Calculated properties

Task: estimate the HSE06 with spin–orbit coupling result for electrons as charge carriers in Ba2MgP2 (space group Ibam).
Answer: Seebeck coefficient (1e+18 cm⁻³ doping, 900 K) -550 μV/K, Seebeck coefficient (1e+19 cm⁻³ doping, 900 K) -355 μV/K, Seebeck coefficient (1e+20 cm⁻³ doping, 900 K) -185 μV/K and Seebeck coefficient (1e+21 cm⁻³ doping, 900 K) -100 μV/K